First-principles data

Within DFT (r2SCAN), AlIr₄RhSc₂B₂ (P4/mbm) is found to have a shear modulus of 135 GPa and a Young's modulus of 341 GPa.
Within diffusion Monte Carlo on cohesion (with LDA's fixed nodes), AlSb is found to have a cohesive energy by diffusion Monte Carlo of 3.36 eV per atom. When it is measured, the cohesive energy is 160 kcal/mol.
NbYTlO₂ (P1̄) was studied in DFT (r2SCAN), where its density equals 8.10 g/cm³, its energy above competing phases equals 84 meV/atom, its cohesive energy equals 5.96 eV/atom and its states at Fermi level equals 0.22 per eV per atom.
Within r2SCAN+rVV10, InAsSe₃ (P6₃mc) is found to have a volume of 27 Å³ per atom.
BiV3O6 (P63/mcm) was studied in r2SCAN+U+rVV10, where its net magnetic moment equals 0.0 μB per atom.
Within DFT (r2SCAN), IrScB (C2/m) (no spin) is found to have a formation energy of -0.8 eV per atom.
HfZn₃O₅ (Pca2₁) was studied in DFT (r2SCAN), where its density equals 7.36 g/cm³, its energy above competing phases equals 48 meV/atom and its cohesive energy equals 5.09 eV/atom.
MgSiTeO₅ (P2₁2₁2₁) was studied in r2SCAN+rVV10, where its volume equals 12 Å³ per atom.